La8MgZn2 (#12) by r2SCAN meta-GGA => unscreened free-carrier plasma energy ħω_p 2.42 eV, minimum unscreened plasma energy over polarizations 2.09 eV, ħω of the lowest plasmon 10.56 eV, −ε′/ε″ (633 nm) 0.57, solar absorptivity of the opaque material 31 %, fraction of daylight transmitted by a 10-nm-thick film 21 %
LiGd3SiS7 (P63) by r2SCAN meta-GGA => V/N 20 Å³/atom
SrCuO2(O2) (#2) by r2SCAN meta-GGA => conduction-band effective mass at 32° from the c axis 1.7 m0, electron effective mass me* at 30° from a 2.3 m0
Ca2Co2RhIr2B4 (#69) by r2SCAN meta-GGA => real part of the relative permittivity at 633 nm 1.1, imaginary permittivity ε″ at 633 nm 14
Pu2Br2F3 (#12) by r2SCAN meta-GGA => Pu–F nearest-neighbor distance 2.41 Å, Pu–Br nearest-neighbor distance 3.06 Å
Rb2TiHF7 (#11) by r2SCAN meta-GGA => n-type DOS effective mass 45 m0, NC (300 K) 7.5e+21 cm⁻³, energy difference between the first and second conduction bands 0.00 eV, effective mass of holes 32 m0, m*_DOS,h 26 m0, effective density of states in the valence band at room temperature 3.4e+21 cm⁻³
Ca3GaAl3 (#12) by r2SCAN meta-GGA => colour parameter L* 79, CIELAB a* (+ red, − green) -1, yellowness (b*) -2, C* value in CIELAB color space 2
C7H10NO6P (#2) by r²SCAN+rVV10 => mh* (14° from a) 2.7 m0, hole effective mass at 17° from the normal to the ac plane 10 m0
YTi2Ga2 (#139) by r2SCAN meta-GGA => average interband ε₂ between 800 and 2500 nm 33
Sc2NiPt9 (#123) by r2SCAN meta-GGA => calculated bandgap 0.0 eV
Rb2PdP2 (Cmcm) by r²SCAN+rVV10 => V/N 28 Å³/atom
RbMgUTe3 (#11) by r²SCAN+rVV10 => n-type DOS effective mass 0.45 m0, NC (300 K) 7.6e+18 cm⁻³, CB1–CB2 separation within the CBM spin channel 0.35 eV, separation between the spin-up and spin-down conduction band minima 0.48 eV, effective mass of holes 1.8 m0, m*_DOS,h 3.3 m0
Y2H2TeSe (#164) by r2SCAN meta-GGA => ab-plane hole mass 0.64 m0, hole effective mass along c 3.1 m0
Ca2Sc4Bi3O2 (#139) by r2SCAN meta-GGA => mean atoms-in-molecules (AIM) charge on Ca 1.39 e, mean atoms-in-molecules (AIM) charge on Sc 1.49 e, mean atoms-in-molecules (AIM) charge on Bi -1.91 e, mean atoms-in-molecules (AIM) charge on O -1.51 e
ZrIrIn (#189) by r2SCAN meta-GGA => net spin moment μS from a spin-orbit calculation 0.07 μB per formula unit
HfTaNi4 (#74) by r2SCAN meta-GGA => unscreened free-carrier plasma energy ħω_p 3.98 eV, minimum unscreened plasma energy over polarizations 2.97 eV, ħω of the lowest plasmon 12.08 eV, solar absorptivity of the opaque material 50 %, fraction of daylight transmitted by a 10-nm-thick film 27 %, width of the hyperbolic region 0.00 eV
Ti6RhAl2 (#189) by r2SCAN meta-GGA => D(EF) 0.90 per eV per atom
Mn2N (#12) by r²SCAN + SOC => anisotropy constant K 0.45 MJ/m³, magnetocrystalline anisotropy energy 0.046 meV per magnetic atom
Ti2NiRu (P4/mmm) by r2SCAN meta-GGA => mean atoms-in-molecules (AIM) charge on Ti 1.38 e, mean atoms-in-molecules (AIM) charge on Ni -1.09 e, mean atoms-in-molecules (AIM) charge on Ru -1.67 e
Ag6Zn5Ga (#65) by r2SCAN meta-GGA => V/N 16 Å³/atom
Ta3W2 (#139) by r2SCAN meta-GGA => V/N 17 Å³/atom
Y5PtCu4 (#123) by r2SCAN meta-GGA => density of states at the Fermi level with spin-orbit coupling 0.60 per eV per atom, atomisation energy per atom including spin-orbit effects 4.54 eV/atom
Rh2Ti4S9 (#165) by r2SCAN meta-GGA => imaginary part of the interband dielectric function at 0.5 eV 69, imaginary part of the interband dielectric function at 0.75 eV 38, imaginary part of the interband dielectric function at 1 eV 19, imaginary part of the interband dielectric function at 1.25 eV 16, imaginary part of the interband dielectric function at 1.5 eV 15, imaginary part of the interband dielectric function at 2 eV 11
Ba11In6O3 (I4/mcm) by r2SCAN meta-GGA => elastic stiffness constant C11 60.2 GPa, elastic stiffness constant C12 16.1 GPa, elastic stiffness constant C13 21.0 GPa, elastic stiffness constant C33 59.7 GPa, elastic stiffness constant C44 18.5 GPa, elastic stiffness constant C66 19.7 GPa